Computed values

rhombohedral MnSc2MgO6(11-20) in R-3, 5.3 Å thick film by DFT (PBEsol) -> total magnetic moment per atom 0.3 μB per atom
tetragonal ZnNdAsO in P4/nmm by DFT (PBEsol) -> total magnetic moment per atom 0.8 μB per atom
cubic NpH2(111) in Fm-3m, 11.8 Å thick film by DFT (PBEsol) (remark: not the ground state) -> total magnetic moment per atom 1.3 μB per atom
cubic ZnAu2Mn(110) in Fm-3m, 8.9 Å thick film by r2SCAN+rVV10 -> total magnetic moment per atom 1.1 μB per atom
tetragonal PtCo2Ir(100) in P4/nmm, 3.7 Å thick film by PBEsol+SOC -> total magnetic moment per atom 1.1 μB per atom
rhombohedral PdCo(0001) in R-3m, 8.4 Å thick film by DFT (PBEsol) -> total magnetic moment per atom 1.0 μB per atom
Co3Pt4Cu in P4/mmm, (110) surface, 3.8 Å film by DFT (PBEsol) -> total magnetic moment per atom 1.0 μB per atom
tetragonal Au4MnHf(110) in P4/mmm, 9.8 Å thick film by r2SCAN meta-GGA -> total magnetic moment per atom 0.7 μB per atom
triclinic Pt3Ni3Pd2Fe2 in P1 by DFT (PBEsol) -> total magnetic moment per atom 1.0 μB per atom
Pt4NiGa in Cmmm, (010) surface, 11.1 Å film by DFT (PBEsol) -> total magnetic moment per atom 0.2 μB per atom
tetragonal Co4RuZr5(110) in P4/mmm, 9.0 Å thick film by r2SCAN meta-GGA -> total magnetic moment per atom 0.2 μB per atom
tetragonal Al3Ir2Mn in P4/mmm by DFT (PBEsol) -> total magnetic moment per atom 0.3 μB per atom
monoclinic Fe5O8(100) in C2/m, 4.8 Å thick film by DFT (PBEsol) -> total magnetic moment per atom 0.8 μB per atom
La2FeAlO6 in I4/m, (100) surface, 5.4 Å film by DFT (PBEsol) (remark: not the ground state) -> total magnetic moment per atom 0.5 μB per atom
UAs in Pm-3m, (110) surface, 12.2 Å film by DFT-LDA -> total magnetic moment per atom 1.2 μB per atom
Cr2Rh3Pt4 in C2/m, (001) surface, 15.3 Å film by r2SCAN+rVV10 (remark: not the ground state; doubtful) -> total magnetic moment per atom 0.3 μB per atom